Computed values

compound; system; method; remark; energy cost of releasing the etch product from the surface into the gas phase [eV]
fluorinated monoclinic HfO2(-111), with 18.3 F per nm²; "reaction Hf(Me2amd)* + 3 F* → Hf vacancy + HfF3(Me2amd)(g) (Me2amd = N,N'-dimethylacetamidinate) at a top Hf atom (originally bonded to 6 F; already out on the surface, 6.3 Å from its lattice site), in a rebuilt form of the surface, 1.31 nm² cell"; rev-vdW-DF2//r2SCAN+rVV10; "not checked against measurements; the surface has many rebuilt forms, and lower ones may exist; the surface is metastable, as it has a lower form"; 2.08